First-principles data

ordered ZnSe0.5Te0.5 in R3m, neutral Zn antisite on the Se site, relative to the pure elements, supercell of 28 atoms | GGA-PBEsol | formation energy: 4.1 eV
Ge2BiSb3Te8 in P1, Ga substituting for Ge (site 2 of 2), site fraction 1/4 | GGA-PBE | substitution energy: -0.3 eV
ordered WS0.5Se0.5Te in P3m1, neutral W vacancy (next to 3 S and 3 Te), relative to the pure elements, supercell of 24 atoms | PET-OMat-S (machine-learned potential) (remark: doubtful: it includes the strain energy of another functional's geometry) | formation energy: 2.8 eV
lautite (CuAsS), (010) facet, 7.5 Å thick film | r²SCAN | work function: 5.2 eV
ordered Sn0.5Si0.5C in P3m1, neutral Si vacancy (site 1 of 3), relative to the pure elements, supercell of 36 atoms | PET-OMat-S+D3(BJ) (machine-learned potential) | formation energy: 6.9 eV
Sc4AlN5 in C2/m, neutral N vacancy (next to 2 Al and 4 Sc), 30-atom cell, from the pure elements | LDA (remark: doubtful: it includes the strain energy of another functional's geometry) | formation energy: 3.7 eV
(010) C54 titanium digermanide surface in Fddd, 8.7 Å thick film | r²SCAN (remark: doubtful: it includes the strain energy of another functional's geometry) | surface energy: 1.3 J/m²
TiSi4C5 in R3m, P substituting for C (site 2 of 5), site fraction 1/20 | GGA-PBE | lattice constant a: 3.166 Å | lattice constant c: 39.30 Å | mean distance from the doped site to its 4 nearest neighbours: 2.179 Å | change in volume per atom: 3.074 %